Computed values

Nb3AsTe3 (P63/m, no. 176) | DFT-r2SCAN | upper limit of the phonon spectrum 261 1/cm | phonon band centre 157 1/cm | Debye temperature from the mean lattice vibrational frequency 300 K | largest gap in the phonon spectrum 8 1/cm | ZPE 29.1 meV per atom | specific heat at constant volume at 298 K 0.225 J/g·K